Simulation summary

At the LAK on r2SCAN geometries level, an H atom (of a hydroxyl; nearest O at 0.981 and 1.88 Å; its O has In at 2.08 Å (which has 4 O), In at 2.15 Å (5 O)) at an O vacancy holding two H (charge +2; as one H on metal and a hydroxyl; the missing O was bonded to 4 In; nearest metals In at 2.3 Å, In at 2.3 Å, In at 2.3 Å, In at 2.6 Å and Ga at 3.6 Å) in reduced-density amorphous InGaZnO₄ (ρ = 5.53 g cm⁻³) (remark: such values missed their lab check, which had only other elements; a learned potential made the glass) shows a quadrupole coupling C_Q of ²H of 0.247 MHz and a field-gradient asymmetry η of 0.06.